First-principles data

| Formula | Space group | Theory | Result |
|---|---|---|---|
| ordered BiInSe1.5Te1.5 | R3m, No. 160 | rev-vdW-DF2 | atomic volume 30.1 Å3/atom |
| PtIr5Al6 | Cmmm, No. 65 | r²SCAN | calculated energy band gap 0.00 eV |
| NaAg2AlF6 | Fm-3m | PBEsol | atomic volume 12.5 Å3/atom |
| Mg2CuGaSe4 | Ama2, No. 40 | r²SCAN | CBM effective mass 0.13 m₀ |